- ordered Cd$_{0.4}$Mg$_{0.6}$S$_{0.2}$Se$_{0.8}$ in R3m: r2SCAN+rVV10 hole eff. mass (directional harmonic avg.) 0.505 m_0
- MgCu$_2$SiSe$_4$ in I-42m: HISS hole eff. mass (directional harmonic avg.) 0.461 m_0, modulus of rigidity (Hill average) 27.08 GPa, VRH Young's modulus 71.28 GPa, elastic modulus C$_{11}$ 91.15 GPa, elastic modulus C$_{12}$ 56.23 GPa, elastic modulus C$_{13}$ 51.88 GPa
- Mg2GeSe4 in I-42m: PBEsol (remark: doubtful) hole eff. mass (directional harmonic avg.) 1.224 m_0
- ThOHCl in R-3m: rVV10 hole eff. mass (directional harmonic avg.) 0.892 m_0, modulus of rigidity (Hill average) 30.84 GPa, VRH Young's modulus 76.92 GPa, elastic modulus C$_{11}$ 173.3 GPa, elastic modulus C$_{12}$ 47.23 GPa
- Sc$_2$TaAsO$_8$ in Cmmm: N12 hole eff. mass (directional harmonic avg.) 2.344 m_0
- strontium cadmium oxide Sr$_5$CdO$_6$ in C2/m: r2SCAN+D3(BJ)-ATM (remark: doubtful) hole eff. mass (directional harmonic avg.) 1.750 m_0
- ordered GaTe$_{0.5}$S$_{0.5}$ in P6$_3$mc: LDA hole eff. mass (directional harmonic avg.) 0.322 m_0, modulus of rigidity (Hill average) 18.73 GPa, VRH Young's modulus 47.05 GPa, elastic modulus C$_{11}$ 91.91 GPa, elastic modulus C$_{12}$ 24.12 GPa
- ZnAl$_4$P$_4$S in R3m: PBEsol hole eff. mass (directional harmonic avg.) 0.435 m_0, modulus of rigidity (Hill average) 43.38 GPa, VRH Young's modulus 111.1 GPa, elastic modulus C$_{11}$ 150.8 GPa, elastic modulus C$_{12}$ 55.38 GPa
- beryllium manganese oxide BeMn$_2$O$_8$ in P-3m1: optB86b-vdW+U (remark: doubtful) hole eff. mass (directional harmonic avg.) 1.968 m_0
- HfSn3S5Se3 in R3m: TASK hole eff. mass (directional harmonic avg.) 0.624 m_0
- lead zirconium fluoride PbZrF$_6$ in Fm-3m: PBEsol hole eff. mass (directional harmonic avg.) 0.672 m_0, modulus of rigidity (Hill average) 17.19 GPa, VRH Young's modulus 46.55 GPa, elastic modulus C$_{11}$ 132.5 GPa, elastic modulus C$_{12}$ 13.49 GPa
- ordered Zn$_{0.5}$Hg$_{0.5}$Se in Cm: r²SCAN hole eff. mass (directional harmonic avg.) 0.137 m_0, max. Γ phonon freq. (computed cell) 206.1 cm⁻¹, ΔH$_{mix}$ relative to ZnSe (P63mc) and HgSe (P63mc) 21.66 meV per atom
- lithium zirconium rhodium silicide LiZrRhSi in F-43m: BEEF-vdW hole eff. mass (directional harmonic avg.) 1.001 m_0, modulus of rigidity (Hill average) 69.05 GPa, VRH Young's modulus 178.8 GPa, elastic modulus C$_{11}$ 201.5 GPa, elastic modulus C$_{12}$ 117.0 GPa
- HgAs$_2$S$_4$ in C2/m: r²SCAN (remark: doubtful) hole eff. mass (directional harmonic avg.) 0.870 m_0
- magnesium cadmium zinc selenide Mg$_2$Cd$_3$ZnSe$_6$ in C222: r²SCAN hole eff. mass (directional harmonic avg.) 0.368 m_0
- YGa4AlN6 in P3m1: r²SCAN hole eff. mass (directional harmonic avg.) 0.680 m_0
- CdPb$_5$S$_2$Se$_4$ in P1: TASK (remark: doubtful) hole eff. mass (directional harmonic avg.) 0.205 m_0
- Ba$_4$H$_4$At$_3$I in I4mm: optB88-vdW hole eff. mass (directional harmonic avg.) 0.638 m_0, modulus of rigidity (Hill average) 15.02 GPa, VRH Young's modulus 37.75 GPa, elastic modulus C$_{11}$ 57.40 GPa, elastic modulus C$_{12}$ 12.23 GPa, elastic modulus C$_{13}$ 19.32 GPa
- ordered In$_{0.5}$Ga$_{0.25}$Al$_{0.25}$Sb$_{0.25}$P$_{0.75}$ in Pm: PBEsol hole eff. mass (directional harmonic avg.) 0.164 m_0, modulus of rigidity (Hill average) 33.69 GPa, VRH Young's modulus 86.55 GPa, max. Γ phonon freq. (computed cell) 400.1 cm⁻¹, ΔH$_{mix}$ relative to Ga$_3$AlSbP$_3$ (Pm) and In$_3$AlSbP$_3$ (Pm) -21.26 meV per atom, isotropic Poisson ratio (VRH) 0.284
- silver zinc indium sulfide AgZn$_2$InS$_4$ in I-42m: r2SCAN+rVV10 hole eff. mass (directional harmonic avg.) 0.402 m_0
- Mg3ZnO2S2 in C2: rMS-RPBEl (remark: doubtful) hole eff. mass (directional harmonic avg.) 4.428 m_0
- NaHgBiBr3Cl3 in P1: SOGGA hole eff. mass (directional harmonic avg.) 2.002 m_0
- magnesium bismuth zirconium oxide MgBi$_2$ZrO$_6$ in R-3: PBEsol (remark: doubtful) hole eff. mass (directional harmonic avg.) 1.689 m_0
- BeCd$_4$SSe$_4$ in R3m: r²SCAN hole eff. mass (directional harmonic avg.) 0.335 m_0